Computed values

TiN/HfO2 (2.1 nm)/SiO2 (0.5 nm) stack with 1 Y in the cap plane, 3 N in the O plane and 4 Mo in the contact plane / GGA-PBE / work of separation (WoS) 7.18 J/m²